Computed values

spinel MgSc2Te4 by r2SCAN+rVV10 => shear modulus 16 GPa, elastic modulus 44 GPa
Au8Cd in I4/mmm, no. 139 by DFT-r2SCAN => shear modulus 19 GPa, elastic modulus 53 GPa
Fe3Co4Ga in P4/mmm, no. 123 by DFT-r2SCAN => shear modulus 115 GPa, elastic modulus 290 GPa
MgZnTeSe in R3m by r2SCAN+rVV10 => shear modulus 20 GPa, elastic modulus 53 GPa
TiPo in P63/mmc, no. 194 by DFT-r2SCAN => shear modulus 28 GPa, elastic modulus 72 GPa
ordered CdTe0.2S0.8 in I-4m2, no. 119 by DFT-r2SCAN => shear modulus 16 GPa, elastic modulus 44 GPa
HfZn2Sn in P4/mmm, no. 123 by DFT-r2SCAN => shear modulus 60 GPa, elastic modulus 152 GPa
CrSb2 in Pnnm, no. 58 by DFT-r2SCAN => shear modulus 46 GPa, elastic modulus 112 GPa
LaAl5 in P6/mmm, no. 191 by DFT-r2SCAN => shear modulus 35 GPa, elastic modulus 92 GPa
Mn3CoSi in P213, no. 198 by DFT-r2SCAN => shear modulus 87 GPa, elastic modulus 214 GPa
B2 ScIr in Pm-3m, no. 221 by DFT-r2SCAN => shear modulus 84 GPa, elastic modulus 218 GPa
SiSe in Cmc21, no. 36 by DFT-r2SCAN => shear modulus 16 GPa, elastic modulus 38 GPa
SrZrNi2As2 in P63/mmc, no. 194 by r2SCAN+rVV10 => shear modulus 53 GPa, elastic modulus 138 GPa
TlAgO2 in R-3m by DFT-r2SCAN => shear modulus 18 GPa, elastic modulus 50 GPa
Ti3Rh2In3 in P-62m, no. 189 by DFT-r2SCAN => shear modulus 63 GPa, elastic modulus 163 GPa
MgIn2O4 in Imma, no. 74 by DFT-r2SCAN => shear modulus 59 GPa, elastic modulus 156 GPa